Calculations on La on Hf's site in HfO2 in Pca21 (net spin 2 μB at charge +1 and 1 μB at charge 0, in a metastable form at charge 0) with DD-r2SCAN (remark: the same atoms are lower as another defect; the host itself traps this carrier about as well) yield a (+/0) donor level above the valence band of 1.03 eV and a (+/0) donor level below the conduction band of 5.85 eV.